## reaction Ti(CH3CH(CH3)O)2(NH2)* → Ti(CH3CH(CH3)O)2* + NH2* on N/Ti-terminated TiN(100)
optB88-vdW//rev-vdW-DF2 results
remark: the same calculation in rev-vdW-DF2 missed its lab check
activation barrier from the adsorbed reactant: 1.28 eV

## non-crystalline In–Ga–Zn oxide with [In]:[Ga]:[Zn] = 5:1:6, O atom (bonded to 2 In and 1 Ga at 1.83 to 2.19 Å), quenched structure 2, no defects
HSE06 on r2SCAN geometries results
remark: such values missed their lab check; a learned potential made the glass
quadrupole coupling C_Q of ¹⁷O: 4.87 MHz

## interstitial H near the interface of SiO2 on Si(001) (model 3), 5.6 Å into the amorphous SiO2 from interface 1, bonded to 1 O at charge +1, bonded to 1 Si at charge -1
HISS results
remark: one site in one model; its depth differs with its charge; the same calculation in HSE06 missed its lab check
transition level above valence band of Si (+1/-1): 1.23 eV

## free pair of neutral scandium and cesium atoms, lowest-energy state found, μ > 0 for Cs(δ+) polarity
scalar-relativistic r2SCAN results
dipole moment (2 Å apart): 2.30 D
dipole moment (2.2 Å apart): 3.73 D
dipole moment (2.4 Å apart): 5.07 D
dipole moment (2.6 Å apart): 5.95 D
dipole moment (2.8 Å apart): 6.44 D
dipole moment (3 Å apart): 6.80 D

## sixth intermediate in the aqueous cleavage of the Si-N bond of Si(NH2)2F-NH2 (a cluster model of silicon nitride) by acid hydrolysis with H3O⁺, 3 further explicit waters, etchant at 1 mol/L, associative path; at this point: adduct
B3LYP-D4/C-PCM results
Si-N distance (bond to the leaving group): 1.950 Å

## reaction Ru(C2H5)Cp(CO)2* → Ru(C2H4)Cp(CO)2* + H* on Ru(0001) precovered with 1.3 (Cp) per nm², 1.59 nm² of surface per periodic cell
rev-vdW-DF2 results
remark: this method missed its lab check on clean surfaces' barriers
activation barrier from the adsorbed reactant: 0.75 eV
energy of the transition state relative to the gas-phase reactant: -1.99 eV
energy of the transition state less that on the clean surface, both relative to the gas: 0.12 eV

## N in place of O at the 180° domain wall on (100) in tetragonal PbTiO3, with a and b clamped to SrTiO3, charge -1, defect at (0, 0.5, 0.5) of the non-polar parent's cell, one defect per 65 Å² of wall
r2SCAN+rVV10 results
remark: not checked against measurements; uncorrected for its images' field, which can attract the wall
binding energy to the wall (positive if they attract): 0.037 eV
size of its energy difference between the two domains: 0.001 eV

## single Mo adatom on one layer of pseudomorphic Pt on W(110)
transition-state theory on r2SCAN+rVV10 results
remark: not checked against measurements; functionals disagree on its spin; the added element's arrangement is assumed
rate per path of hopping in the easiest direction (25 °C): 22000 s⁻¹
rate per path of hopping in the easiest direction (100 °C): 1.1e+06 s⁻¹
rate per path of hopping in the easiest direction (250 °C): 8.6e+07 s⁻¹
rate per path of hopping in the easiest direction (400 °C): 9.9e+08 s⁻¹

## O vacancy near the interface of HfO2/SiO2 on Si(001) (model 2), 0.8 Å into the amorphous SiO2 from interface 1, the upper (001) face of Si against SiO2, total charge 0, reaction: Si-Si + H2O → Si-OH + H-Si
HISS results
remark: one path at one site in one model; not checked against measurements
energy of the initial state relative to the neutral site alone and H2O in the gas: 0.01 eV
energy of the transition state relative to the neutral site alone and H2O in the gas: 1.04 eV
energy of the final state relative to the neutral site alone and H2O in the gas: -1.93 eV

## gas-phase dissociative ionization e⁻ + ZrCpBr3 → ZrCpBr2 + Br⁺ + 2 e⁻
B2GP-PLYP-D3(BJ)//ωB97X-D3(BJ) results
remark: not checked against measurements
thermochemical threshold energy at 0 K: 15.85 eV

## the reaction Nb(CH3)Cl* → NbCl* + CH3* on Si-terminated NbSi2(10-12)
r2SCAN+rVV10//rev-vdW-DF2 results
remark: this method puts whole depositions too far uphill
reaction energy (each species adsorbed separately): -0.67 eV

## W5Si3 (I4/mcm, no. 140), native W interstitial (W_i), most favourable hollow-site position identified, excluding dumbbell configurations
RPBE + dilute-defect thermodynamics with r2SCAN vibrations results
remark: not checked against measurements
log10 of the equilibrium concentration per lattice site at 400 °C (stoichiometric crystal): -37.3
log10 of the equilibrium concentration per lattice site at 400 °C (0.2 at.% excess Si): -38.6
log10 of the equilibrium concentration per lattice site at 400 °C (0.2 at.% excess W): -36.8

## dissociative ionization of gaseous TiCl3(NSi2H6) into TiCl2(NSi2H6) + Cl⁺ + 2 e⁻ by electron impact
r2SCAN-D4//ωB97X-D3(BJ) results
remark: not checked against measurements
thermochemical threshold energy at 0 K: 17.36 eV

## Cu (Fm-3m), Pd on Cu's site at the 1/2⟨110⟩ 60° dislocation, Burgers vector 1/2⟨110⟩, line along ⟨110⟩, glide plane (111), one defect per 7.6 Å of line
PBEsol results
distance from Pd to its nearest atom (in the bulk): 2.55 Å
Löwdin charge of Pd (in the bulk): -0.21 e

## a free-standing (100) film of 2 cation layers cut from cubic (Fm-3m) ZrO2, bare, held to its symmetry
one-shot HSE06 on r2SCAN+rVV10 orbitals and geometries results
remark: not checked against measurements; keeps its phase only while its symmetry is held; the k-mesh can miss a band edge
electron affinity (from the bulk band edge, mean of both faces): 4.10 eV

## wz-AlN with a cation-site Yb concentration of 16.7%, fully relaxed, single Al40Yb8N48 SQS
HSE06 on r2SCAN+rVV10 geometries results
remark: this method missed its lab check; 4f levels left out
calculated band gap (counting any defect levels): 4.86 eV

## bond-breaking step N2H4* → NH2NH* + H* on bromine-precovered molybdenum (110), 3.6 Br nm⁻², 1.12 nm² of surface per periodic cell
optB88-vdW//rev-vdW-DF2 results
remark: not checked against measurements
reaction energy (each species adsorbed separately): -0.99 eV

## gas-phase dissociative ionization e⁻ + InMe2(Me-amd) → InMe2 + Me-amd⁺ (rearranged) + 2 e⁻, Me-amd: N,N'-dimethylacetamidinato
B2GP-PLYP-D3(BJ)//ωB97X-D3(BJ) results
remark: not checked against measurements
thermochemical threshold energy at 0 K: 11.87 eV

## gaseous AlCl, 10 Pa in 100 Pa of N2
unimolecular rate theory on CCSD(T)//PBE0-D3(BJ) results
remark: the same calculation in ωB97M-V missed its lab check on main-group rates
log10 of an upper bound on the total one-step unimolecular decomposition rate in s⁻¹ (100 °C): -62.0
log10 of an upper bound on the total one-step unimolecular decomposition rate in s⁻¹ (200 °C): -47.5
log10 of an upper bound on the total one-step unimolecular decomposition rate in s⁻¹ (300 °C): -38.0
log10 of an upper bound on the total one-step unimolecular decomposition rate in s⁻¹ (400 °C): -31.4

## C2H6-adsorbed hydroxylated anatase TiO2 (001) surface, 4.7 terminal OH groups/nm², adsorbed without dissociation, 0.78/nm²
r2SCAN+rVV10 results
remark: not checked against measurements; the real surface's reconstruction is left out
adsorption energy (negative if bound): -0.27 eV

## In at the Cu(111)/TaN(0001) coincidence interface with N-terminated WC-type TaN, 1 solute per 0.66 nm², 4:3 surface unit cell match, twist angle 30°, TaN strain -0.6% and -0.6%
PBEsol results
remark: not checked against measurements; an idealized interface, with no sites tried inside the TaN
segregation energy from a substitutional site in bulk Cu (negative if bound) (most stable site): -0.01 eV

## gaseous ZrCp(NH2), name: amido(cyclopentadienyl)zirconium
ωB97X-D3(BJ) results
shortest Zr-C distance (center to ligand): 2.428 Å
longest Zr-C distance (center to ligand): 2.566 Å
Zr-N distance: 2.071 Å
Cp-Zr-N angle: 164 degrees

## oxygen vacancy near the interface of (1-100)-oriented GaN with SiO2, distance to interface 2 = 5.4 Å, in a-SiO2, Si coordination number 2
TASK results
remark: one site in one model; one charge is only metastable; the same calculation in HSE06 missed its lab check
transition level above valence band of GaN (+1/0): -0.09 eV

## cyclo[CCCHCHCHCH]* on Si-terminated Mo3Si(110)
RPBE//rev-vdW-DF2 results
remark: the same calculation in rev-vdW-DF2 missed its lab check
formation energy (against CH4(g) and H2(g)): 8.15 eV